Relaxed structures from a DFT study of a free-standing (110) film of 8 cation layers cut from monoclinic (P21/c) Hf0.5Zr0.5O2; Hf and Zr in alternate planes, with 1 × (O replaced by 2 Cl) on each face per 38 Å² cell

They can include metastable forms, forms that only their symmetry keeps from distorting, and reference structures, such as a clean host or a free molecule. Many lattices were held, and may come from another functional. Learned potentials proposed many of the starting structures, and made any amorphous part.

A film (4 Cl, 8 Hf, 30 O and 8 Zr atoms), relaxed in r2SCAN+rVV10:
50
Lattice="5.2694 0 0 -0.8172 7.2492 0 0 0 31.2" pbc="T T F"
Cl 4.51 4.276 7.001
Cl 1.907 6.389 8.569
O 0.597 1.945 9.205
O 3.349 2.046 9.185
Zr 4.664 3.678 9.301
Hf 4.611 0.429 9.635
O 4.578 5.782 9.833
O 1.13 4.07 10.47
Zr 2.019 2.228 10.752
Hf 0.999 5.983 11.08
O 3.299 0.365 11.24
O 3.725 3.471 11.176
O 0.676 0.541 11.307
O -0.276 5.488 12.719
O 2.331 5.542 12.71
O 1.936 2.641 12.844
Zr 4.568 0.014 12.985
Hf 3.663 3.82 13.15
O 4.549 1.998 13.481
O 1.084 0.287 14.152
Zr 1.111 5.699 14.488
Hf 1.054 2.277 14.646
O 2.915 6.861 14.798
O -0.18 4.04 14.86
O 2.451 3.977 14.948
O 2.349 1.802 16.296
O 4.98 1.751 16.374
O 1.095 6.186 16.484
Zr 3.743 3.535 16.606
Hf 3.681 0.109 16.776
O 3.74 5.535 17.108
O 0.283 3.828 17.766
Zr 1.129 1.988 18.1
Hf 0.225 5.797 18.281
O 2.9 3.147 18.433
O 2.47 0.237 18.547
O 5.077 0.305 18.516
O 4.124 5.247 19.944
O 1.5 5.395 20.003
O 1.092 2.344 20.081
Zr 2.977 7.07 20.181
Hf 2.784 3.583 20.496
O 3.681 1.743 20.788
O 0.278 0.047 21.39
Zr 0.194 5.362 21.65
Hf 0.147 2.125 21.921
O 4.208 3.834 22.037
O 1.465 3.734 22.071
Cl 2.152 6.623 22.704
Cl 0.304 1.514 24.199
